Computed values

| Compound | Space group | System | Method | Density of states within about 0.4 eV of the Fermi level [states/eV per atom] |
|---|---|---|---|---|
| Ca2RhGeSn | C2/m | neutral Ge vacancy defect, 30 atoms/cell | HSE | 0.394 |
| Nb<sub>3</sub>B<sub>2</sub> | P4/mbm, no. 127 | gallium-for-niobium substitution (12-fold site), 1/18 substitution | HSEsol | 0.264 |
| Pd4Ga3Ge | R3 | neutral B interstitial, 32-atom cell | HISS | 0.226 |
| LaAu<sub>2</sub>Ge<sub>2</sub> | P4/nmm, no. 129 | - | r²SCAN | 0.332 |